Computed values

Q: What does r2SCAN+D3(BJ)-ATM give for the (1 0 1) surface plane of tetragonal InAu$_2$ [I4/mcm, no. 140] (13.6 Å thick film)?
A: The E$_{vac}$ − E$_F$ is 4.61 eV.

Task: estimate the LDA result for the V$_\text{Ni}^{0}$ defect (next to 8 Mg and 6 Ni) in tetragonal Ni$_4$ScMg$_3$ [P4/mmm, no. 123] (calculated in a cell of 32 atoms) (remark: doubtful: the average over energy may be far from the value at the Fermi level itself, and can even change the other way).
Answer: density of states within about 0.4 eV of the Fermi energy 0.534 states/eV per atom

Task: estimate the r²SCAN result for the Hf$_\text{i}^{0}$ defect in tetragonal HfCs$_2$BrI$_5$ [I4mm, no. 107] (calculated in a cell of 36 atoms).
Answer: total spin moment m$_s$ of the cell 2 Bohr magnetons and highest spin magnetic moment among all atomic sites 0.581 Bohr magnetons

Task: estimate the LDA result for Au substituting for Rh in Sr5RhAg2 [P-1] (1 in 4).
Answer: density of states within about 0.4 eV of the Fermi energy 0.632 states/eV per atom

Task: estimate the r2SCAN+SOC result for the I$_\text{Te}$ defect in cubic Zn$_3$BeTe$_4$ [P$\bar{4}$3m, no. 215] (1 of 16 replaced) (remark: doubtful: it includes the strain energy of another functional's geometry).
Answer: ΔE$_{sub}$ 1.87 eV

Q: What does HSE06 give for the (1 0 1) surface plane of tetragonal ScSrAs [P4/nmm, no. 129] (11.6 Å thick film)?
A: The calculated energy gap is 0.00 eV.

Q: What does HSEsol give for the V$_\text{As}^{0}$ defect (site 2 of 7) in rhombohedral Al$_2$Ga$_4$InAs$_7$ [R3m, no. 160] (calculated in a cell of 42 atoms)?
A: The calculated gap between the highest occupied and lowest unoccupied levels is 0.000 eV, the total spin moment m$_s$ of the cell is 1 Bohr magnetons and the highest spin magnetic moment among all atomic sites is 0.077 Bohr magnetons.

Task: estimate the SCAN+rVV10 result for tetragonal Al$_6$CoLa [P4/mmm, no. 123].
Answer: density of states within about 0.4 eV of the Fermi energy 0.364 states/eV per atom